First-principles data

| formula | system | functional | remark | electrostatic potential step (vacuum above minus below) [V] |
|---|---|---|---|---|
| single HfSe₂ sheet placed on a single polar sheet of CuBiP₂Se₆ | √3×√3 supercell stacked on 1×1 with a 30° rotation, lattice mismatch taken up by the polar layer, whose dipole points away from the HfSe₂ on its side without Cu | rev-vdW-DF2 | not checked against measurements | -0.419 |